When CoFe<sub>2</sub> (I4/mmm, no. 139) (P = 8 GPa) is calculated with DFT-LDA, the net magnetization is 2.27 Bohr magnetons per atom.

We ran SOGGA on SnCo<sub>2</sub>Zr<sub>2</sub> (Cmmm, no. 65) and found that its calculated VBM–CBM gap is 0.00 eV.